Computed values

compound; symmetry; case; theory; energy to create one oxygen vacancy on a crystal facet [eV]
γ′-V2O5; Pnma; element: O; r2SCAN+U; 1.44